Simulation summary

Calculations on TaNaI₆ (C2/m) (-1% biaxial strain in the (010) plane) with PET-MAD-S 1.6+D3(BJ) (machine-learned potential) yield an elastic strain energy of 0.884 meV per atom and a ⟨σ_∥⟩ (tension positive) of -0.378 GPa.

Calculations on Sn₂PbMgSe₄ (P2/m) (+3.6% shear strain between [100] and [010]) with r²SCAN yield an elastic strain energy of 2.988 meV per atom and a shear stress σ_s of 1.018 GPa.

Calculations on PtFeMnTi (Pmmm) (+2.4% uniaxial strain along [001]) with CHGNet 0.3.0 (machine-learned potential) yield an elastic strain energy of 2.024 meV per atom and an applied uniaxial stress (σ > 0 for tension) of 1.750 GPa.

Calculations on cubic double perovskite NbYBa₂O₆ (+1% uniaxial strain along [111]) with PBEsol yield an elastic strain energy of 0.731 meV per atom and an applied uniaxial stress (σ > 0 for tension) of 1.671 GPa.

With r2SCAN+D3(BJ), we obtain for C₂N₄O₄Te₃ (C2/c) (+2.4% uniaxial strain along [010]) an elastic strain energy of 1.349 meV per atom and an applied uniaxial stress (σ > 0 for tension) of 1.015 GPa.

Calculations on Nb4Mo3Ni2 (P-3m1) (-1.5% uniaxial strain along [1-100]) with SevenNet-l3i5 (machine-learned potential) yield an elastic strain energy of 0.659 meV per atom and an applied uniaxial stress (σ > 0 for tension) of -0.934 GPa.

Calculations on Cs2TcF6 (P-3m1) (+2.25% shear strain between [1-100] and [0001]) with r²SCAN yield an elastic strain energy of 0.421 meV per atom and a shear stress σ_s of 0.309 GPa.

With GFN1-xTB (tight binding), we obtain for laitakarite (Bi4Se3) (R-3m) (+1.2% uniaxial strain along [11-20]) an elastic strain energy of 0.609 meV per atom and an applied uniaxial stress (σ > 0 for tension) of 0.592 GPa.

Calculations on MoW₃Si₂ (Fmm2) (+1% uniaxial strain along [100]) with CHGNet 0.3.0 (machine-learned potential) yield an elastic strain energy of 0.507 meV per atom and an applied uniaxial stress (σ > 0 for tension) of 1.128 GPa.

With EAM (force field), we obtain for Pd6AuCu (P4/mmm) (-1.2% uniaxial strain along [001]) an elastic strain energy of 0.462 meV per atom and an applied uniaxial stress (σ > 0 for tension) of -0.825 GPa.

Calculations on C₆H₈O₄ (P1) (+2.4% biaxial strain in the (010) plane) with rVV10 yield an elastic strain energy of 0.844 meV per atom and a ⟨σ_∥⟩ (tension positive) of 0.660 GPa.

With PET-MAD-S 1.6+D3(BJ) (machine-learned potential), we obtain for CO₂-III (+0.75% biaxial strain in the (010) plane) an elastic strain energy of 0.098 meV per atom and a ⟨σ_∥⟩ (tension positive) of 0.122 GPa.